Computed values

Compound & Space group & Case & Method & Remark & Energy of substitution [eV] \\
\hline
MgZnGaAl2 & I4mm & In substituting for Al, 1 in 10 & DFT (PBEsol) & - & 0.4 \\
Pd2P & P31m & substitutional copper on the palladium site (11-fold site), substituted fraction x = 1/18 & WC & doubtful: it includes the strain energy of another functional's geometry & 0.9 \\